Hg4K3CsSb4 (P2/m, No. 10) (+4.5% [100] uniaxial strain, lateral dimensions fixed) was studied in PBE, where its nearest-neighbor distance averaged over all atoms equals 3.231 Å, its distance from mercury to the closest atom in its first coordination shell equals 2.882 Å and its distance from mercury to the furthest atom in its first coordination sphere equals 2.924 Å.